DFT results

* gaseous Cr(C20H30Si) (C20H30Si has SMILES Cc1c(C)c(C)[c-]([Si](C)(C)[c-]2c(C)c(C)c(C)c2C)c1C), of the crystal in space group P-1, Z = 4 (primitive cell): r2SCAN on an unrelaxed geometry taken from a crystal energy of the S = 0 state relative to the S = 1 state 138 kJ/mol, energy of the S = 2 state relative to the S = 1 state 158 kJ/mol